Calculated properties

Mn at the Σ7 (321)[-111] symmetric tilt grain boundary in fcc Cu, substituting for Cu, 4.18 solute atoms per nm²
functional: LDA + Landauer transport
remark: the same calculation in r2SCAN missed its lab check on pure metals' clean boundaries; the solute changed the boundary's structure; the functionals differ widely on the added resistance; what a magnetic solute adds depends strongly on the functional; may not be converged
specific resistance, ↑ spin channel only: 0.383 fΩ m²
specific resistance of the spin-down channel: 0.731 fΩ m²

Mn-decorated Σ9 (221)[1$\bar{1}$0] symmetric tilt grain boundary in fcc Rh, substitutional (Rh replaced), solute loading 2.31 atoms per nm²
functional: PBEsol + Landauer transport
remark: the same calculation in r2SCAN missed its lab check on pure metals' clean boundaries; what a magnetic solute adds depends strongly on the functional; may not be converged
specific resistance, ↑ spin channel only: 0.863 fΩ m²
specific resistance of the spin-down channel: 1.04 fΩ m²

Co substituting for Ru at the Σ5 (210)[001] symmetric tilt grain boundary in CsCl-type RuAl, 0.84 solute atoms per nm²
functional: r²SCAN + Landauer transport
remark: this method missed its lab check on pure metals' clean boundaries; what a magnetic solute adds depends strongly on the functional; may not be converged
specific resistance, ↑ spin channel only: 4.00 fΩ m²
specific resistance of the spin-down channel: 4.01 fΩ m²

Co substituted on the Al site at the Al$_{3}$Sc (L1₂) Σ11 (113)[1$\bar{1}$0] symmetric tilt boundary, segregant areal density 0.9 nm^-2
functional: r²SCAN + Landauer transport
remark: this method missed its lab check on pure metals' clean boundaries; the solute hardly binds there; the solute's site lies off the boundary plane; what a magnetic solute adds depends strongly on the functional; the functionals differ on the solute's moment; may not be converged
specific resistance, ↑ spin channel only: 3.53 fΩ m²
specific resistance of the spin-down channel: 3.55 fΩ m²